Formula	Space group	Case	Functional	Result
ScAu8Ag2	-	(100) film, about 14 Å thick (on the ordered crystal's own axes), with Zn for the outermost Ag	PBEsol	D(E) averaged from about 0.2 eV below to about 0.2 eV above EF 0.295 states/eV per atom
Gd2SCl4	C2/c	-	PBEsol	maximum atom-resolved spin moment 6.929 μ_B
CrCo7	Fm-3m	neutral Co antisite on the Cr site (Co_{Cr}), 32 atoms per supercell	r²SCAN	D(E) averaged from about 0.4 eV below to about 0.4 eV above EF 0.856 states/eV per atom; spin polarisation of the electronic states near the Fermi level -26.81 %; total magnetic moment per cell 53.85 μ_B; maximum atom-resolved spin moment 1.907 μ_B
Rh5Cu	C2/m	(010) surface plane, 5.6 Å thick layer	BEEF-vdW	WF 5.17 eV
elpasolite Cs2KCuF6	-	substitutional O on the F site (O_{F}), 1 out of 24	PBEsol	total magnetic moment per cell 9 μ_B; maximum atom-resolved spin moment 1.120 μ_B
Zn6SSe2Te3	Pm	neutral Se vacancy (V_{Se}) (site 1 of 2), 24 atoms per supercell	PBEsol	average outward displacement of the defect's nearest neighbors -0.082 Å; greatest distance moved by any host atom 0.791 Å
Sc4HfAl2	R-3m	(0001) surface plane, 21.8 Å thick layer	r2SCAN+SOC	D(E) averaged from about 0.2 eV below to about 0.2 eV above EF 1.079 states/eV per atom
Bi2Te3	-	Br substituting for Te (site 2 of 3) in a sheet, 1 in 18	r²SCAN	cell parameter a 4.443 Å; b lattice parameter 11.05 Å; z_max − z_min of the atomic positions 6.473 Å; avg. dopant–NN distance (3 neighbors) 3.129 Å; change in the in-plane area per atom 1.331 %